At the LDA level, the (100) facet of tetragonal NbTa₂Ge₂ (P4/mbm, #127) (10.2 Å thick film) (remark: doubtful: it includes the strain energy of another functional's geometry) shows a surface energy of 2.47 J/m2.
According to PET-OMat-S (machine-learned potential), the (110) facet of tetragonal ZnVHf₂ (P4/mmm, #123) (16.2 Å thick film) has a surface energy of 1.69 J/m2.
At the PET-OMat-S (machine-learned potential) level, the (112̄0) facet of rhombohedral HgCaBr₂ (R3̄m, #166) (6.2 Å thick film) shows a surface energy of 0.18 J/m2.
At the BEEF-vdW level, the (010) surface of Ba3MoO6 (C2/m) (6.0 Å film) (remark: doubtful: it includes the strain energy of another functional's geometry) shows a surface energy of 0.54 J/m2.
According to GGA-PBEsol, the (100) facet of monoclinic AlGa₃Zr₃ (C2/m, #12) (9.7 Å thick film) has a surface energy of 1.79 J/m2.
At the GGA-PBEsol level, the (110) facet of cubic AlNi₂Mg (Fm3̄m, #225) (4.1 Å thick film) shows a surface energy of 1.41 J/m2.
According to MACE-MPA-0 (machine-learned potential), the (110) facet of cubic MoW₂Nb (F4̄3m, #216) (9.0 Å thick film) has a surface energy of 2.92 J/m2.
According to MACE-MPA-0 (machine-learned potential), the (010) facet of monoclinic Ga₂Ge₂O₇ (P2₁/c, #14) (9.7 Å thick film) has a surface energy of 0.77 J/m2.
According to HSE, the (11-20) surface of VMo2CrN4 (P3m1) (6.9 Å film) (remark: doubtful: it includes the strain energy of another functional's geometry) has a surface energy of 2.97 J/m2.
According to r²SCAN, the (110) facet of tetragonal Al₃IrFe₂ (P4/mmm, #123) (8.2 Å thick film) (remark: doubtful) has a surface energy of 1.59 J/m2.
According to r²SCAN, the (110) facet of tetragonal Cu₄Ag (I4/mmm, #139) (7.5 Å thick film) has a surface energy of 1.43 J/m2.
At the GGA-PBEsol level, the (110) surface of IrRh4In5 (P4/mmm) (8.8 Å film) shows a surface energy of 1.44 J/m2.
According to r2SCAN+SOC, the (100) facet of tetragonal InZr₂Mg (I4/mmm, #139) (6.5 Å thick film) (remark: doubtful: it includes the strain energy of another functional's geometry) has a surface energy of 1.47 J/m2.
According to SevenNet-0 (machine-learned potential), the (110) facet of triclinic lithium cadmium borate (P1̄, #2) (4.4 Å thick film) has a surface energy of 0.65 J/m2.
At the BLYP level, the (100) facet of tetragonal Hf₅N₄ (I4/m, #87) (3.5 Å thick film) (remark: doubtful: it includes the strain energy of another functional's geometry) shows a surface energy of 1.75 J/m2.
At the r²SCAN level, the (010) surface of Co4PdNi (Amm2) (6.4 Å film) shows a surface energy of 2.13 J/m2.
According to PET-MAD-S 1.6 (machine-learned potential), the (100) surface of Ca2PtAu (P21/m) (10.8 Å film) has a surface energy of 0.59 J/m2.
According to GGA-PBEsol, the (100) facet of tetragonal Ru₃W (I4/mmm, #139) (3.8 Å thick film) has a surface energy of 3.44 J/m2.
According to GGA-PBEsol, the (100) surface of CuZn3Ga (Cmcm) (6.4 Å film) has a surface energy of 0.95 J/m2.
At the PET-MAD-S 1.6 (machine-learned potential) level, the (0001) facet of hexagonal Bi₃Au₃Ba (P6₃/m, #176) (7.2 Å thick film) shows a surface energy of 0.36 J/m2.
At the AM05 level, the (101̄0) facet of hexagonal ZnMgSSe (P6₃mc, #186) (6.9 Å thick film) (remark: doubtful: it includes the strain energy of another functional's geometry) shows a surface energy of 0.49 J/m2.
At the r²SCAN level, the (112̄0) facet of trigonal GaZn₂Au₂Sc (P3̄m1, #164) (4.5 Å thick film) shows a surface energy of 0.99 J/m2.
According to HSE, the (010) facet of monoclinic Cu₂RbFrTe₂ (Cm, #8) (4.3 Å thick film) has a surface energy of 0.34 J/m2.
At the PET-MAD-S 1.6 (machine-learned potential) level, the (001) surface of Sr2IrN2 (I4/mmm) (12.4 Å film) shows a surface energy of 0.69 J/m2.
At the HSE level, the (100) facet of monoclinic VCoS₃ (P2₁/m, #11) (11.6 Å thick film) (remark: doubtful: it includes the strain energy of another functional's geometry) shows a surface energy of 1.15 J/m2.
According to PET-OMat-S (machine-learned potential), the (100) facet of tetragonal CoRhRu (I4mm, #107) (9.2 Å thick film) has a surface energy of 2.47 J/m2.
According to mBEEF, the (010) facet of orthorhombic CrNb₅ (Cmmm, #65) (13.4 Å thick film) (remark: doubtful: it includes the strain energy of another functional's geometry) has a surface energy of 2.07 J/m2.
At the HSE level, the (100) facet of monoclinic BiPbO₂F (P2₁/m, #11) (12.3 Å thick film) shows a surface energy of 0.23 J/m2.
According to optB86b-vdW, the (101) facet of tetragonal BiAgF₄ (P4/mmm, #123) (13.0 Å thick film) (remark: doubtful: it includes the strain energy of another functional's geometry) has a surface energy of 0.44 J/m2.
At the optPBE-vdW level, the (110) facet of orthorhombic ordered TiGe₀.₅Si₁.₅ (Pmm2, #25) (6.7 Å thick film) (remark: doubtful: it includes the strain energy of another functional's geometry) shows a surface energy of 1.41 J/m2.
At the HSE level, the (110) facet of tetragonal AgRuTi₄ (P4/mmm, #123) (8.5 Å thick film) (remark: doubtful: it includes the strain energy of another functional's geometry) shows a surface energy of 2.20 J/m2.
At the GGA-PBEsol level, the (001) facet of orthorhombic Al₆CuRh₅ (Immm, #71) (19.1 Å thick film) shows a surface energy of 1.79 J/m2.